| crystal | space group | system | functional | theoretical lowest direct bandgap [eV] |
|---|---|---|---|---|
| rhombohedral ordered Mg$_{0.5}$Cd$_{0.5}$Te | R3m | (11$\bar{2}$0) slab, 11.4 Å slab | r2SCAN | 2.264 |